Computed values

With r2SCAN, we obtain for tetragonal Ti2Pt2SiGe (P-4m2) (-3.6% uniaxial strain along [100], other dimensions held) an energy difference ΔE with respect to the unstrained lattice of 20.66 meV atom⁻¹ and a uniaxial stress σ (positive in tension) of -10.92 GPa.